When rutile TiO2 with 1 Ti replaced by Mg and 1 oxygen vacancy in a supercell of 8 formula units (most stable of the configurations tested, unstressed, monoclinic Cm, axes as in ideal rutile with a ≤ b) is calculated with DFT (LDA) (remark: the same calculation in PBEsol on the r2SCAN+rVV10 structure missed its lab check), the a-axis high-frequency permittivity ε_∞ is 6.10, the ε^∞_bb is 6.10 and the electronic (ion-clamped) permittivity along c is 6.91.
We ran HSE06 ΔSCF on r²SCAN geometries on the point defect Rh_Hf in m-hafnium oxide (charge -3, atom: Rh with 4 O at 1.99 to 2.10 Å and 1 Hf at 2.70 Å, part of the defect) (remark: such values missed their lab check, which had only other elements) and found that its Rh 3d core-level binding energy shift relative to substitutional Rh on the Hf site in charge state -1 is -3.75 eV.
When As on Si's site next to a vacancy of O in alpha-quartz SiO2 in P3221 (net spin 1 μB at charge 0 and 0 μB at charge -1) is calculated with DFT-r2SCAN (remark: such energies were too low in their lab check), the E_em^vert (e⁻ capture, initial q = 0) is 0.48 eV, the E_opt (vertical), electron photoionization to the conduction band from charge -1 is 3.56 eV, the vertical optical emission energy, defect to valence band, charge -1 before capture is 3.05 eV and the vertical optical transition energy for hole ionization at q = 0 is 6.13 eV.
When tricarbonyl(trimethylenemethane)ruthenium adsorbed on a full inhibitor layer of trichloro(propyl)silane (bound by Si(nPr)Cl3 + H* → SiC3H7Cl2* + HCl; 2.6 per nm²) on amorphous Si3N4 surface with 4.3 NH2 nm⁻² and 4.3 NH nm⁻² (in-plane cell area 1.16 nm², pressure of the gas 10 Pa) is calculated with transition-state theory on ωB97M-V//r²SCAN+rVV10 (remark: not checked against measurements; one patch of a glass that a learned potential made; the slab has a lower form; with estimated vibrations), the log10(θ) at adsorption-desorption equilibrium for the intact molecule, 250 °C, reactions ignored is -7.8.
When an unsupported (111) nanosheet comprising 4 cationic layers of m-Hf0.5Zr0.5O2 (P21/c) (bare, with alternating planes of hafnium and zirconium) is calculated with one-shot HSE06 on r²SCAN+rVV10 orbitals and geometries (remark: not checked against measurements), the E_surf (mean of both faces) is 1.30 J/m2 and the relative energy ΔE referenced to monoclinic P21/c bulk is 496.3 meV per cation.
When the 96 O atoms in amorphous InGaZnO4 with a low mass density of 5.24 g cm⁻³ (undefected host, quenched structure no. 8) is calculated with r²SCAN with semicore states (remark: such values missed their lab check; a learned potential made the glass), the absolute oxygen-17 quadrupolar coupling C_Q averaged over all oxygen atoms is 4.10 MHz, the ¹⁷O QCC C_Q (mean magnitude over the 68 oxygen atoms coordinated to 3 metal centers) is 4.86 MHz and the ¹⁷O QCC C_Q (mean magnitude over the 28 oxygen atoms coordinated to 4 metal centers) is 2.25 MHz.
When an excess Al atom in non-crystalline Al3O3N (defect charge +3, ensemble average over cells) is calculated with DFT-r2SCAN (remark: not checked against measurements; a learned potential made the glass; a lower path may be missing), the barrier for 10 Å migration out of its deepest site is 3.02 eV.
We ran r²SCAN+rVV10//rev-vdW-DF2 on MoCl4 adsorbed on Mo(321) (remark: the same calculation in rev-vdW-DF2 missed its lab check; some starts fell apart, so it may be short-lived) and found that its adsorption energy, with more negative values meaning stronger binding is -6.21 eV and its formation energy referenced to solid Mo and gas-phase HCl and H2 is -7.04 eV.
When Si interstitial migration in tetragonal tantalum (Ta) in P4_2/mnm, #136 is calculated with DFT-r2SCAN (remark: not checked against measurements; activation energies built on it missed their lab check), the 3D migration barrier is 1.20 eV.
When a C atom (bonded to 3 H and Al; one of 2 alike) of intact adsorbed AlMe2Cl on amorphous Al2O3 surface at a coverage of 7.2 F atoms per nm² (at a coverage of 0.90/nm²) is calculated with r²SCAN ΔSCF on r²SCAN+rVV10 geometries (remark: its lab check passed, but had no case like this; one small patch, and a learned potential made the glass; the surface is metastable, as it has a lower form; a bond of the surface opens), the C 1s XPS binding energy referred to the vacuum level of the surface before adsorption and calibrated to a single measured peak is 289.29 eV.
We ran transition-state theory on rev-vdW-DF2//r²SCAN+rVV10 on MoO2Br2 adsorbed on pristine Ru(0001) (A = 1.01 nm² per cell) (remark: this method missed its lab check on desorption; the adsorbed molecule has a nearly broken bond) and found that its Arrhenius activation energy for molecular desorption (250 °C) is 3.57 eV, its log10 k_des (k_des in s⁻¹) for desorption of the intact molecule at 150 °C is -24.5, its log10 k_des (k_des in s⁻¹) for desorption of the intact molecule at 250 °C is -16.4, its log10 k_des (k_des in s⁻¹) for desorption of the intact molecule at 350 °C is -10.9 and its log10 k_des (k_des in s⁻¹) for desorption of the intact molecule at 450 °C is -6.9.
When the gas-phase dissociation Rh(EtCp)(C2H4)2⁺ → Rh(C2H4)2⁺ + EtCp is calculated with ωB97M-V//ωB97X-D3(BJ) (remark: not checked against measurements; a ground state's spin is unsure), the reaction energy for dissociation at 0 K is 3.67 eV.